rhombohedral In4Te3 (R-3m)
functional: RPBE
remark: doubtful
density of states within about 0.4 eV of the Fermi level: 0.443 states/eV per atom